DFT results

LAK on r²SCAN geometries gives an H atom (of a hydroxyl; nearest O at 0.966 and 2.38 Å; its O has In at 2.16 Å (which has 6 O), Zn at 2.16 Å (5 O), Zn at 2.18 Å (5 O)) at interstitial H (charge +1; as a hydroxyl; nearest metals Zn at 2.6 Å, Zn at 2.6 Å, In at 2.6 Å, Zn at 2.8 Å and Zn at 2.8 Å) in amorphous In-Ga-Zn oxide (In:Ga:Zn = 5:1:6) (remark: such values missed their lab check, which had only other elements; a learned potential made the glass; includes a lasting rearrangement of the glass) a quadrupole coupling C_Q of ²H of 0.303 MHz and a field-gradient asymmetry η of 0.04.

HSE06 on r²SCAN geometries predicts that an H atom (of a hydroxyl; nearest O at 1.010 and 1.49 Å; its O has Ga at 1.82 Å (which has 4 O), In at 2.13 Å (6 O)) at interstitial H (charge +1; as a hydroxyl; nearest metals Ga at 2.3 Å, Ga at 2.3 Å, Zn at 2.4 Å, Zn at 2.5 Å and In at 2.6 Å) in In-Ga-Zn oxide (amorphous, 2:2:1 metal atomic ratio) (remark: such values missed their lab check, which had only other elements; a learned potential made the glass; includes a lasting rearrangement of the glass) has a quadrupole coupling C_Q of ²H of 0.159 MHz and a field-gradient asymmetry η of 0.15.

r2SCAN predicts that an H atom (neighbours In at 1.78 Å (which has 4 O), In at 2.03 Å (5 O); nearest O at 2.47 and 2.73 Å) at an O vacancy holding one H (charge +1; as H on metal; the missing O was bonded to 3 In; nearest metals In at 2.0 Å, In at 2.1 Å, In at 2.3 Å, Zn at 3.1 Å and In at 3.1 Å) in amorphous InGaZnO4 (remark: such values missed their lab check, which had only other elements; a learned potential made the glass) has a quadrupole coupling C_Q of ²H of 0.063 MHz and a field-gradient asymmetry η of 0.23.

HSE06 on r²SCAN geometries predicts that an H atom (of a hydroxyl; nearest O at 0.984 and 1.70 Å; its O has Ga at 2.05 Å (which has 5 O), Ga at 2.20 Å (4 O), In at 2.40 Å (7 O)) at interstitial H (charge -1; as a hydroxyl; nearest metals Ga at 2.5 Å, Ga at 2.6 Å, Ga at 2.6 Å, Ga at 2.6 Å and In at 2.6 Å) in In-Ga-Zn oxide (amorphous, 1:2:1 metal atomic ratio) (remark: such values missed their lab check, which had only other elements; a learned potential made the glass; metals trap two of the electrons, and in HSE06 such forms are almost never as stable as charge +1) has a quadrupole coupling C_Q of ²H of 0.227 MHz and a field-gradient asymmetry η of 0.04.